Computed values

Q: What does DFT-PBE give for MnCoB2 in Pmc21?
A: The average DOS within approximately ±0.4 eV of the Fermi level is 0.646 states/eV per atom, the spin polarization ratio near the Fermi energy is -35.49 % and the largest local magnetic moment (spin contribution) is 1.676 Bohr magnetons.

Task: estimate the DFT (r2SCAN) result for rock-salt LaTe.
Answer: average DOS within approximately ±0.4 eV of the Fermi level 0.687 states/eV per atom

Q: What does DFT (r2SCAN) give for CaCu5-type LaCu5 in P6/mmm, No. 191?
A: The average DOS within approximately ±0.4 eV of the Fermi level is 0.593 states/eV per atom.

Task: estimate the DFT-PBEsol result for neutral antisite C on the N sublattice (C_{N}) (next to 6 Hf) in HfZrCN in R-3m, No. 166 (32-atom simulation cell).
Answer: average DOS within approximately ±0.4 eV of the Fermi level 0.224 states/eV per atom

Task: estimate the r²SCAN+rVV10 result for TaSn3Se8 in P2/m, No. 10.
Answer: average DOS within approximately ±0.4 eV of the Fermi level 0.193 states/eV per atom

Task: estimate the rev-vdW-DF2 result for NbMo3S3Se2Te3 in Pm, No. 6 (remark: doubtful).
Answer: average DOS within approximately ±0.4 eV of the Fermi level 0.312 states/eV per atom

Q: What does DFT (LDA) give for PtAgMg in Imma?
A: The average DOS within approximately ±0.4 eV of the Fermi level is 0.405 states/eV per atom.

Task: estimate the DFT-PBEsol result for a neutral Fe vacancy in GeFe2O4 in Fd-3m (28-atom cell).
Answer: average DOS within approximately ±0.4 eV of the Fermi level 0.337 states/eV per atom, spin polarization ratio near the Fermi energy -94.30 %, net spin magnetisation per cell 30 Bohr magnetons and largest local magnetic moment (spin contribution) 3.753 Bohr magnetons

Q: What does SCAN give for W2NbC3 in Cm, No. 8?
A: The average DOS within approximately ±0.4 eV of the Fermi level is 0.355 states/eV per atom.

Task: estimate the GFN1-xTB (tight binding) result for neutral antisite Pt on the S sublattice (Pt_{S}) in Pt3S2Se4 in C2/m, No. 12 (27-atom simulation cell).
Answer: average DOS within approximately ±0.4 eV of the Fermi level 0.293 states/eV per atom

Task: estimate the DFT-PBEsol result for WMoN2 in P6_3/mmc, No. 194.
Answer: average DOS within approximately ±0.4 eV of the Fermi level 0.421 states/eV per atom

Task: estimate the DFT-PBE result for neutral antisite Li on the Ag sublattice (Li_{Ag}) in LiAg2 in P-3m1, No. 164 (27-atom simulation cell) (remark: doubtful).
Answer: average DOS within approximately ±0.4 eV of the Fermi level 0.308 states/eV per atom

Task: estimate the DFT-PBEsol result for fcc Cu.
Answer: average DOS within approximately ±0.4 eV of the Fermi level 0.288 states/eV per atom

Task: estimate the DFT-PBEsol result for hcp Ca in P6_3/mmc, No. 194 (remark: doubtful).
Answer: average DOS within approximately ±0.4 eV of the Fermi level 1.304 states/eV per atom

Q: What does DFT (r2SCAN) give for a neutral Lu vacancy in LuPd3 in Pm-3m (32-atom cell) (remark: doubtful)?
A: The average DOS within approximately ±0.4 eV of the Fermi level is 0.641 states/eV per atom.

Q: What does DFT-PBEsol give for an Al atom occupying a Fe lattice site (Al_{Fe}) in CoFe in R-3m, No. 166 (1 in every 16 substituted)?
A: The average DOS within approximately ±0.4 eV of the Fermi level is 1.162 states/eV per atom, the spin polarization ratio near the Fermi energy is -38.06 %, the net spin magnetisation per cell is 61.5 Bohr magnetons and the largest local magnetic moment (spin contribution) is 2.403 Bohr magnetons.

Q: What does DFT (r2SCAN) give for Mo substituting for Hf (next to 6 N) in Hf2NbCN2 in P3m1 (1 in 8)?
A: The average DOS within approximately ±0.4 eV of the Fermi level is 0.265 states/eV per atom.

Task: estimate the DFT-PBEsol result for a neutral Al vacancy (next to 8 Al and 4 Co) in CoAl5 in P2/m (36-atom cell).
Answer: average DOS within approximately ±0.4 eV of the Fermi level 0.438 states/eV per atom

Task: estimate the vdW-DF-cx result for a Cl atom occupying a S lattice site (Cl_{S}) in NiS in P-3m1, No. 164 (1 in every 18 substituted).
Answer: average DOS within approximately ±0.4 eV of the Fermi level 0.787 states/eV per atom

Q: What does DFT (r2SCAN) give for Sn7Ge in P-43m?
A: The average DOS within approximately ±0.4 eV of the Fermi level is 0.060 states/eV per atom.

Task: estimate the DFT-PBE result for TaNbAs2P2 in Cm, No. 8.
Answer: average DOS within approximately ±0.4 eV of the Fermi level 0.138 states/eV per atom and E_mix (ref. NbAsP and TaAsP, both Cm) -0.806 meV atom⁻¹

Task: estimate the DFT (r2SCAN) result for a neutral Al vacancy (V_{Al}) (site 2 of 3) in HfAl3 in C2/m, No. 12 (32-atom simulation cell).
Answer: average DOS within approximately ±0.4 eV of the Fermi level 0.284 states/eV per atom

Task: estimate the PW91 result for O substituting for N (site 4 of 4) in Ta3Nb3C2N4 in Pm (25% O).
Answer: average DOS within approximately ±0.4 eV of the Fermi level 0.140 states/eV per atom

Task: estimate the MS2 result for a Si atom occupying an As lattice site (Si_{As}) in SrAg4AsSb in R3m, No. 160 (1 in every 4 substituted).
Answer: average DOS within approximately ±0.4 eV of the Fermi level 0.188 states/eV per atom

Q: What does DFT-PBE give for C substituting for B (site 1 of 4) in LuRuB4 in Pbam (6.25% C)?
A: The average DOS within approximately ±0.4 eV of the Fermi level is 0.239 states/eV per atom.

Q: What does DFT-PBE give for the (100) facet of PtPdGe2 in Pmn2_1, No. 31 (5.5 Å thick layer)?
A: The average DOS within approximately ±0.4 eV of the Fermi level is 0.475 states/eV per atom.

Q: What does DFT-PBEsol give for B substituting for C in WC-type TaC in P-6m2 (1 in 18)?
A: The average DOS within approximately ±0.4 eV of the Fermi level is 0.744 states/eV per atom.

Q: What does DFT-PBE give for AlIn5N3P3 in P31m, No. 157?
A: The average DOS within approximately ±0.4 eV of the Fermi level is 0.143 states/eV per atom and the E_mix (ref. Al2NP and In2NP, both P3m1) is 24.82 meV atom⁻¹.

Q: What does DFT (r2SCAN) give for a Sn atom occupying a Ge lattice site (Sn_{Ge}) in MoGeSi in I4mm, No. 107 (1 in every 9 substituted)?
A: The average DOS within approximately ±0.4 eV of the Fermi level is 0.151 states/eV per atom.

Q: What does DFT (LDA) give for a P atom occupying a C lattice site (P_{C}) (site 2 of 7) in HfTa4Nb2C7 in R3m, No. 160 (x_P = 14.3%)?
A: The average DOS within approximately ±0.4 eV of the Fermi level is 0.383 states/eV per atom.

Task: estimate the DFT-PBE result for Heusler-type Mn3Si (remark: doubtful).
Answer: average DOS within approximately ±0.4 eV of the Fermi level 0.829 states/eV per atom, spin polarization ratio near the Fermi energy 70.67 % and largest local magnetic moment (spin contribution) 2.197 Bohr magnetons
Measurements on it find an ordered moment of 0.19 μB (D0_3, for Mn, 4.2 K, B/D sites).

Q: What does DFT-PBEsol give for Ru4AlGe3 in Im-3m, No. 229 (remark: doubtful)?
A: The average DOS within approximately ±0.4 eV of the Fermi level is 0.334 states/eV per atom.